Simulation summary

When a lone ruthenium adatom on a pseudomorphic Rh monolayer film on Cu(111) is calculated with transition-state theory on r2SCAN+rVV10 (remark: not checked against measurements; functionals disagree on its spin; the slab's magnetism may be an artefact; the added element's arrangement is assumed; the prefactor is assumed, and may be tenfold off; only a scale, as the barrier is under 3 kT), the rate per path of hopping in the easiest direction (25 °C) is 5.1e+11 s⁻¹, the rate per path of hopping in the easiest direction (100 °C) is 1.1e+12 s⁻¹, the rate per path of hopping in the easiest direction (250 °C) is 2.6e+12 s⁻¹ and the rate per path of hopping in the easiest direction (400 °C) is 4.7e+12 s⁻¹.